DFT results

Compound  Space group  System  Functional  Ionization potential [eV]
PbCdS₂  R3̄m  (101̄0) surface, 6.9 Å film  PBEsol  5.50